compound	symmetry	theory	maximum atom-resolved spin moment [μB]
BiMn2SbO6	R3	DFT (LDA)	3.973